With AMSET without the carriers' screening of phonons (r2SCAN's bands fitted to HSE06's, with spin-orbit coupling), we obtain for orthorhombic MgCd2ZnO4 in Imma, #74 an AMSET hole drift mobility at T = 900 K of 2 cm²/Vs, a p-type PF_max (AMSET, 900 K) of 16.1 μW/(cm K²), a Seebeck coefficient calculated with AMSET at 900 K and a hole concentration of 10¹⁹ cm⁻³ of 613 μV K⁻¹, a maximum p-type thermoelectric figure of merit at 900 K (assumed κ_L) of 1.01, a second-best-axis μ_p at 900 K computed with AMSET of 2 cm²/Vs and a polar optical phonon scattering rate of holes in the pure crystal at 900 K of 734.5 per ps.